DFT results

## In2CrF6 (space group P-1)
r²SCAN+U and HSE06 results
high-frequency dielectric constant: 3.02
ionic dielectric constant ε_ion: 6.96
refraction index: 1.74
refractive index anisotropy (Δn): 0.198
optical reflectivity at photon energies below E_g: 0.072
α_el: 12.1 Å³ per formula unit

## ferric titanate (Fe2TiO5) (space group Cmcm, No. 63)
r²SCAN+U and HSE06 results
wavenumber of the highest-lying longitudinal polar phonon: 848 cm^-1